{"compound": "Au3Ag7", "space_group": "C2/m", "method": "PET-OMAD-S (machine-learned potential)", "shear modulus (Hill average) [GPa]": 40.02, "Young's modulus (Hill average) [GPa]": 108.5, "Poisson's ratio (Hill average)": 0.356, "longitudinal speed of sound in a polycrystal [km/s]": 3.653, "transverse speed of sound in a polycrystal [km/s]": 1.728, "elastic Debye temperature [K]": 226.6}
{"compound": "CdFe2O4", "space_group": "Imma", "method": "PET-OMat-S (machine-learned potential)", "shear modulus (Hill average) [GPa]": 57.11, "Young's modulus (Hill average) [GPa]": 152.0, "Poisson's ratio (Hill average)": 0.331, "longitudinal speed of sound in a polycrystal [km/s]": 6.370, "transverse speed of sound in a polycrystal [km/s]": 3.205, "elastic Debye temperature [K]": 463.6}
{"compound": "Ti3HfCN3", "space_group": "P4/mmm", "method": "PET-OMat-S (machine-learned potential)", "shear modulus (Hill average) [GPa]": 162.5, "Young's modulus (Hill average) [GPa]": 401.3, "elastic constant C11 [GPa]": 531.0, "elastic constant C12 [GPa]": 127.5, "elastic constant C13 [GPa]": 119.3, "elastic constant C33 [GPa]": 477.2}
{"compound": "HfNi4Au", "space_group": "F-43m", "method": "SevenNet-l3i5 (machine-learned potential)", "shear modulus (Hill average) [GPa]": 60.33, "Young's modulus (Hill average) [GPa]": 165.5, "elastic constant C11 [GPa]": 276.0, "elastic constant C12 [GPa]": 184.8, "elastic constant C44 [GPa]": 72.77, "Poisson's ratio (Hill average)": 0.372}